First-principles data

crystal; space group; case; method; remark; result
amorphous In-Ga-Zn-O (In:Ga:Zn = 1:3:2); -; Zn atom (bonded to 4 O at 1.94 to 2.03 Å), defect-free quenched configuration #8; r2SCAN with semicore states; "such values missed their lab check; a learned potential made the glass"; ⁶⁷Zn C_Q -8.9 MHz
wurtzite aluminum nitride; P63mc; vacant Al site neighboring Sc on the Al site (Va(Al)–Sc(Al)), charge 0, spin 3/2, about Cs symmetry, nucleus: Sc with 4 N at 2.00 to 2.11 Å, part of the defect, 4.44 Å from the atom with the most spin; HSE06; transition-metal guests' couplings missed their lab check; "weakest principal component of the scandium-45 hyperfine interaction -1.89 MHz; ⁴⁵Sc A-tensor principal component of intermediate magnitude -4.70 MHz; largest-magnitude principal value of the ⁴⁵Sc hyperfine tensor -4.83 MHz; ⁴⁵Sc contact hyperfine coupling due to core spin polarization 0.36 MHz"